DFT results

orthorhombic MnSO4 (Pnma)
functional: r²SCAN+U and HSE06
ε_inf: 2.70
vibrational part of the static dielectric constant: 6.92
index of refraction: 1.64
optical anisotropy Δn: 0.008
below-gap reflectance: 0.059
high-frequency polarizability α_∞: 6.43 Å³ per formula unit

orthorhombic SnGe3Te4 (Pmn21)
functional: r²SCAN and r²SCAN+rVV10
remark: has imaginary modes
ε_inf: 41.5
index of refraction: 6.44
optical anisotropy Δn: 1.709
below-gap reflectance: 0.535
high-frequency polarizability α_∞: 50.7 Å³ per formula unit
highest infrared-active longitudinal optical mode frequency: 157 cm^-1

trigonal Bi2Mg2Ca (P-3m1)
functional: HSE06 hybrid DFT
ε_inf: 10.9
index of refraction: 3.31
optical anisotropy Δn: 0.076
below-gap reflectance: 0.287
high-frequency polarizability α_∞: 27.2 Å³ per formula unit

triclinic FeTi3Sn2P6O24 (P1)
functional: HSE06 hybrid DFT
ε_inf: 3.47
index of refraction: 1.86
optical anisotropy Δn: 0.040
below-gap reflectance: 0.091
high-frequency polarizability α_∞: 50.9 Å³ per formula unit

trigonal Bi2Sr2Se5 (P-3m1)
functional: r²SCAN and r²SCAN+rVV10
ε_inf: 9.04
vibrational part of the static dielectric constant: 21.6
index of refraction: 3.01
optical anisotropy Δn: 0.549
below-gap reflectance: 0.251
high-frequency polarizability α_∞: 46.4 Å³ per formula unit

cubic CrAsS (P213)
functional: r²SCAN and HSE06
ε_inf: 12.2
vibrational part of the static dielectric constant: 1.20
index of refraction: 3.50
optical anisotropy Δn: 0.000
below-gap reflectance: 0.309
high-frequency polarizability α_∞: 9.93 Å³ per formula unit

monoclinic MoKP2O7 (P21/c)
functional: HSE06 hybrid DFT
ε_inf: 2.70
index of refraction: 1.64
optical anisotropy Δn: 0.037
below-gap reflectance: 0.059
high-frequency polarizability α_∞: 13.4 Å³ per formula unit

monoclinic Sn4Se3S (Pm)
functional: r²SCAN and r²SCAN+rVV10
ε_inf: 14.4
vibrational part of the static dielectric constant: 15.7
index of refraction: 3.80
optical anisotropy Δn: 0.258
below-gap reflectance: 0.340
high-frequency polarizability α_∞: 41.5 Å³ per formula unit

monoclinic AgGeF5 (C2/c)
functional: r2SCAN meta-GGA
ε_inf: 2.19
vibrational part of the static dielectric constant: 3.59
index of refraction: 1.48
optical anisotropy Δn: 0.036
below-gap reflectance: 0.038
high-frequency polarizability α_∞: 7.06 Å³ per formula unit

orthorhombic FeSO3 (Pnma)
functional: r²SCAN+U and HSE06
ε_inf: 3.49
vibrational part of the static dielectric constant: 5.87
index of refraction: 1.87
optical anisotropy Δn: 0.130
below-gap reflectance: 0.092
high-frequency polarizability α_∞: 6.13 Å³ per formula unit

cubic RhMnTiSi (F-43m)
functional: HSE06 hybrid DFT
ε_inf: 19.4
index of refraction: 4.40
optical anisotropy Δn: 0.000
below-gap reflectance: 0.397
high-frequency polarizability α_∞: 10.3 Å³ per formula unit

Zn2InGaO5 (P63/mmc)
functional: r2SCAN meta-GGA
ε_inf: 4.07
vibrational part of the static dielectric constant: 6.25
index of refraction: 2.02
optical anisotropy Δn: 0.004
below-gap reflectance: 0.114
high-frequency polarizability α_∞: 12.7 Å³ per formula unit